{"compound": "Rb2MnF5", "space_group": "No. 123", "system": "Ge atom occupying a Mn lattice site (GeMn), 1 out of 4", "method": "HISS", "remark": "doubtful", "computed widest gap in the density of states around E_F [eV]": 3.354}
{"compound": "ordered In0.5Ga0.125Al0.375P", "space_group": "No. 8", "system": "Sn atom occupying an Al lattice site (SnAl) (site 2 of 2), 1 out of 6", "method": "hybrid DFT (HSE06)", "computed widest gap in the density of states around E_F [eV]": 1.748, "computed highest occupied to lowest unoccupied eigenvalue gap [eV]": 0.000}
{"compound": "Sc2InN3", "space_group": "No. 59", "system": "(001) surface plane, thickness t = 9.6 Å", "method": "DFT (r2SCAN)", "avg. NN distance r_NN [Å]": 2.200, "distance between the top and bottom atomic planes of the slab [Å]": 7.865, "shortest interatomic distance [Å]": 2.136}
{"compound": "NiAu4", "space_group": "No. 87", "method": "DFT (PBEsol)", "DOS near E_F (about ±0.2 eV) [states/eV per atom]": 0.469}
{"compound": "Sr3SeTe2", "space_group": "Immm", "system": "(001) surface, 20.6 Å film", "method": "hybrid DFT (HSE06)", "E_surf [J/m2]": 0.57}
{"compound": "K2TiNbO6", "space_group": "No. 99", "system": "neutral O vacancy (VO) (site 4 of 4), 30 atoms per supercell", "method": "DFT (r2SCAN)", "DOS near E_F (about ±0.4 eV) [states/eV per atom]": 0.025, "spin polarisation near the Fermi level [%]": -56.44, "net spin magnetization integrated over the cell [μB]": 1, "largest local spin magnetic moment μ_spin [μB]": 0.451}
{"compound": "CaTiSb2", "space_group": "No. 160", "system": "(11-20) surface plane, thickness t = 8.1 Å", "method": "PET-OMat-S (machine-learned potential)", "E_surf [J/m2]": 0.61}
{"compound": "Hf3ZrS7Se", "space_group": "P3m1", "system": "I substituting for S (site 1 of 7), 1 in 28", "method": "PET-OMat-S+D3(BJ) (machine-learned potential)", "ΔE_sub [eV]": 0.45}
{"compound": "ordered Sn0.0625Ge0.0625Si0.875", "space_group": "No. 160", "system": "neutral Si vacancy (VSi) (site 7 of 14), 48 atoms per supercell", "method": "DFT (PBEsol)", "remark": "doubtful: it relaxed to a cell whose proportions differ from the given one's by over 8%", "computed highest occupied to lowest unoccupied eigenvalue gap [eV]": 0.000}
{"compound": "Li2Cu2TiS4", "space_group": "No. 121", "system": "neutral S vacancy (VS), 36-atom cell, chemical potentials of the pure elements", "method": "DFT (r2SCAN)", "defect formation energy [eV]": 4.13}
{"compound": "Fe4Pt3Ni7", "space_group": "No. 123", "method": "DFT (PBEsol)", "DOS near E_F (about ±0.4 eV) [states/eV per atom]": 1.128, "spin polarisation near the Fermi level [%]": -42.01, "largest local spin magnetic moment μ_spin [μB]": 2.715}
{"compound": "Sc10As3Se3", "space_group": "No. 157", "system": "neutral Sc vacancy (VSc) (15-fold site), 48 atoms per supercell", "method": "DFT (r2SCAN)", "mean radial displacement of the defect's first coordination shell (positive outward) [Å]": -0.020, "largest atomic shift in the host crystal [Å]": 0.125}
{"compound": "alpha-ZrNCl", "space_group": "Pmmn", "method": "DFT-LDA", "remark": "doubtful", "electron effective mass [m_0]": 0.47}
{"compound": "KAgF6", "space_group": "R-3m", "method": "DFT (r2SCAN)", "remark": "doubtful", "electron effective mass [m_0]": 2.60}
{"compound": "CsTiO6I", "space_group": "P312", "method": "DFT (PBEsol)", "incompressibility [GPa]": 52}
{"compound": "MgCd4S5", "space_group": "I-4m2", "method": "DFT (r2SCAN)", "a-axis lattice constant [Å]": 4.129, "unit-cell parameter c [Å]": 29.11}